Formula; Case; Method; Remark; Thermochemical onset at 0 K [eV]
gas-phase dissociative electron attachment e⁻ + MoCp2(OH)2 → MoCp(OH)2 + Cp⁻; -; ωB97M-V//ωB97X-D3(BJ); "not checked against measurements; a ground state's spin is unsure"; 0.54
the gas-phase dissociative ionization e⁻ + GeCl2I → GeClI + Cl⁺ + 2 e⁻; -; ωB97M-V//ωB97X-D3(BJ); not checked against measurements; 15.06
the gas-phase ion-pair formation e⁻ + SnH2(thf) → SnH(thf)⁺ + H⁻ + e⁻; thf: tetrahydrofuran; PBE0-D3(BJ)//ωB97X-D3(BJ); not checked against measurements; 7.83
gas-phase dissociative ionization e⁻ + PO(OMe)2 → P(OMe)2 + O⁺ + 2 e⁻; -; PBE0-D3(BJ)//ωB97X-D3(BJ); not checked against measurements; 19.16
gas-phase dissociative ionization e⁻ + Ga(allyl)Me2 → GaMe2 + allyl⁺ + 2 e⁻; -; ωB97M-V//ωB97X-D3(BJ); not checked against measurements; 10.57
dissociative electron attachment to gas-phase SiCl3(OSiH3) producing SiCl3⁻ and SiH3O; -; PBE0-D3(BJ)//ωB97X-D3(BJ); not checked against measurements; 2.70
gas-phase dissociative ionization e⁻ + BCl2(dmae) → BCl2 + dmae⁺ (rearranged) + 2 e⁻; dmae: 2-dimethylaminoethoxo; ωB97M-V//ωB97X-D3(BJ); not checked against measurements; 11.29
the gas-phase dissociative ionization e⁻ + PtO(OH) → Pt(OH)⁺ + O + 2 e⁻; -; PBE0-D3(BJ)//ωB97X-D3(BJ); not checked against measurements; 13.45
the gas-phase ion-pair formation e⁻ + BCl3(NHMe2) → BCl3⁻ + HNMe2⁺ + e⁻; -; B2GP-PLYP-D3(BJ)//ωB97X-D3(BJ); not checked against measurements; 9.07
gas-phase dissociative electron attachment e⁻ + HNEt2 → CH3CH2NHCH2⁻ + CH3; parent molecule: diethylamine; ωB97M-V//ωB97X-D3(BJ); not checked against measurements; 3.83
fragmentation of a free PI molecule into P⁺ + I⁻ by inelastic electron scattering; -; ωB97M-V//ωB97X-D3(BJ); not checked against measurements; 9.45
the gas-phase dissociative ionization e⁻ + MnBr → Mn⁺ + Br + 2 e⁻; -; CCSD(T)//ωB97X-D3(BJ); "not checked against measurements; includes a large, rough spin-orbit shift"; 10.27
the gas-phase dissociative electron attachment e⁻ + ZrCp(NH2) → Zr(NH2) + Cp⁻; -; ωB97M-V//ωB97X-D3(BJ); "not checked against measurements; a ground state's spin is unsure"; 2.66
dissociative ionization of gas-phase CaF2 by electron impact to give CaF⁺ + F + 2e⁻; -; r2SCAN-D4//ωB97X-D3(BJ); not checked against measurements; 11.71
NH2⁺ + Ga(NH2) + 2e⁻ fragmentation channel of gas-phase Ga(NH2)2 under electron impact; -; ωB97M-V//ωB97X-D3(BJ); not checked against measurements; 12.67
electron-impact dissociative attachment of ZrOF gas forming ZrF and O⁻; -; B2GP-PLYP-D3(BJ)//ωB97X-D3(BJ); "not checked against measurements; a ground state's spin is unsure; spin-contaminated"; 6.47